DFT results

| crystal | system | functional | remark | result |
|---|---|---|---|---|
| the reaction C2H5* → C2H4* + H* on Al-terminated Ni2Al3(10-11) | - | r2SCAN+rVV10//rev-vdW-DF2 | not checked against measurements | ΔE of reaction with adsorbates at infinite separation -0.19 eV |
| amorphous hydrogenated silicon with 10 at.% hydrogen content (simulated as H12Si108) | reaction Si-H + HCl → Si-Cl + H2 of one molecule with one Si-H bond, cleaving one typical 1.5 Å bond, attacked Si center with r_Si–H = 1.50 Å and r_Si–Si = 2.33/2.35/2.48 Å, leaving H coordinated by 1 Si | r2SCAN on r2SCAN+rVV10 geometries | the same calculation in r2SCAN+rVV10 missed its lab check on reaction energies; a learned potential made the glass; some cells of the glass have a lower form | reaction energy ΔE (from the isolated molecule and bare glass, byproduct released as gas, negative if favorable) -0.28 eV |
| SiO2 in a low-density amorphous state | reaction Si-O + H2 → Si-H + H-O of one molecule with one Si-O bond, one bond selected for low ETS, r = 1.63 Å, CN(attacked Si) = 4 O, CN(leaving O) = 2 Si, θ(Si–O–Si) = 125° | PBE0-D3(BJ) on r2SCAN+rVV10 geometries | the same calculation in r2SCAN+rVV10 missed its lab check on reaction energies; the glass is a bond-switching model | ΔE_rxn (vs. free molecule + empty glass, negative = favourable) 0.82 eV |
| fluorinated wurtzite ZnO(10-10) with 11.9 F/nm² | ligand transfer F* + Al(CH3)2(OCH3) → OCH3* + AlF(CH3)2, which hands OCH3 to a top Zn atom (originally bonded to 4 F and 1 O), cell area 1.34 nm² | r2SCAN+rVV10 | not checked against measurements; other bonds change too; the surface is metastable, as it has a lower form | ΔEr from isolated reactants to desorbed products -0.64 eV; ΔE_rxn (separated reactants → adsorbed products, before desorption) -2.37 eV; desorption energy of the product molecule 1.73 eV |
| HfF4(100) with a single extra HfF4 formula unit | ligand transfer F* + Hhfac → hfac* + HF, which hands hfac to the added Hf atom (originally bonded to 6 F), cell area 1.52 nm² | ωB97M-V//r2SCAN+rVV10 | not checked against measurements; the product has a lower form | reaction energy from the most stable bound state found to the separated products 1.19 eV |
| hydrogen-terminated silicon (111) with one Si-H bond per top-layer atom | etch step (*Si)2SiBr2 → the surface without it + SiBr2(g) (SiBr2 leaving; once the site has reacted with 1 HBr), in-plane cell area of 1.15 nm² | r2SCAN+rVV10 | this method missed its lab check on desorption | energy of reaction to form the isolated products 3.07 eV; desorption energy E_des of the volatile product 0.59 eV |
| SiF4* → SiF3* + F* on Si-terminated HfSi(210) (b < c < a) | - | r2SCAN+rVV10//rev-vdW-DF2 | not checked against measurements | ΔE of reaction with adsorbates at infinite separation -0.84 eV |
| reaction Al(CH3CH(CH2)CH3)3Cl* + Cu* → Al(CH3CH(CH2)CH3)2Cl* + Cu(CH3CH(CH2)CH3)* on Al/Cu-terminated θ-CuAl2(101) | - | RPBE//rev-vdW-DF2 | this method puts whole depositions too far uphill; a bond is so stretched that an adsorbate may be little more than its pieces | ΔE of reaction with adsorbates at infinite separation -0.35 eV |
| the reaction HCOOH* → HCO* + OH* on Ru(10-15) precovered with 5.9 C2H5 per nm² | 1.35 nm² cell | rev-vdW-DF2 | not checked against measurements; the layer rearranges into a higher form than its reference, and a lower one may exist; the layer rearranges into a lower form than its reference; the layer has a lower arrangement that the search missed; the search may have missed a lower arrangement of the layer | ΔE of reaction with adsorbates at infinite separation -0.69 eV |
| the reaction NH3* + O* → NH2* + OH* on Rh(100) | - | optB88-vdW//rev-vdW-DF2 | not checked against measurements | ΔE of reaction with adsorbates at infinite separation -0.20 eV |
| the reaction Pt(MeCp)(CH3)3* + O* → Pt(cyclo[C(CH2)CHCHCHCH])(CH3)3* + OH* on Pt(111) | - | rev-vdW-DF2 | this method puts whole depositions too far uphill; an adsorbate's ring lies on the surface, and has nearly left its metal | ΔE of reaction with adsorbates at infinite separation -1.33 eV |
| dissociation of Al(CH3CH(CH2)CH3)3* into Al(CH3CH(CH2)CH3)2* and CH3CH(CH2)CH3* on Al-terminated RuAl(100) | - | RPBE//rev-vdW-DF2 | this method puts whole depositions too far uphill | ΔE of reaction with adsorbates at infinite separation -0.19 eV |
| InGaZnO4 in the amorphous state | reaction In-O + NH3 → In-NH2 + H-O of one molecule with one In-O bond, lowest of all such bonds tested | r2SCAN+rVV10 | this method missed its lab check on reaction energies; a learned potential made the glass; the search is unsure in glasses with a metal; the attacked bond doesn't fully break; includes a lasting rearrangement of the glass | ΔE_rxn (vs. free molecule + empty glass, negative = favourable) -0.20 eV |
| the reaction Si3H8* → SiH3SiHSiH3* + H* on Si-terminated Mo3Si(110) precovered with 5.9 I per nm² | 1.35 nm² cell | r2SCAN+rVV10//rev-vdW-DF2 | not checked against measurements; it may split as it lands; an adsorbate has partly split | ΔE of reaction with adsorbates at infinite separation 0.74 eV |
| CH3NC(CH3)NCH2(ads) → CH3NC(CH3)N(ads) + CH2(ads) on NiSi(010) (Ni–Si termination, axis order b < a < c) | - | RPBE//rev-vdW-DF2 | not checked against measurements | ΔE of reaction with adsorbates at infinite separation -0.23 eV |
| CH3OH(ads) → CH2OH(ads) + H(ads) on Ir(111) at a CO precoverage of 7.8 nm⁻² | A = 1.03 nm² | rev-vdW-DF2 | not checked against measurements; the layer rearranges into a higher form than its reference, and a lower one may exist | ΔE of reaction with adsorbates at infinite separation 0.01 eV |